Crystal, Symmetry, Case, Theory, Remark, Formation energy from the elements [eV atom⁻¹], experiment
NbWCSi, Pmm2, -, DFT-PBEsol, -, -0.11, -
GeSiC2, P-4m2, -, r2SCAN+rVV10, -, -0.01, -
Re4SSe5Te2, Pm, -, MACE-MPA-0 (machine-learned potential), doubtful: it includes the strain energy of another functional's geometry, -0.17, -
NaCl-type tin antimonide, -, -, DFT-PBEsol, -, -0.03, -
zinc silicon diphosphide (ZnSiP2), R3m, -, rev-vdW-DF2, -, -0.20, ZnSiP2 (I-42d): formation enthalpy = -123.9 kJ/mol
AlTaNbMo3, Cmm2, -, PET-OMat-S (machine-learned potential), -, -0.09, -
Al3NPAs, P3m1, -, PET-MAD-S 1.6 (machine-learned potential), -, -0.62, -
sodium metaantimonate (NaSbO3), Pm-3m, -, DFT-PBE, -, -1.47, -
Ba2BiNbO6, Pmm2, -, DFT-PBEsol, -, -2.49, -
Sr3AlNbO7, I4mm, -, DFT-PBEsol, -, -3.00, -
2H-barium manganese trioxide, P6_3/mmc, FM spin arrangement, DFT-PBE, -, -2.28, -
Ta4HfNbC2N4, P3m1, -, DFT-PBEsol, doubtful: it includes the strain energy of another functional's geometry, -0.98, -
CaMnSbBr, Pmm2, -, DFT-PBEsol, not the ground state, -0.56, -
CdSn2Te3, P-3m1, -, rSCAN, doubtful: it includes the strain energy of another functional's geometry, -0.30, -
cubic ruthenium diselenide, -, -, PBE+SOC, doubtful: it includes the strain energy of another functional's geometry, -0.40, formation enthalpy = -0.60562 eV/atom (298 K)
Ta3WO8, Cmmm, -, DFT-r2SCAN, -, -2.61, -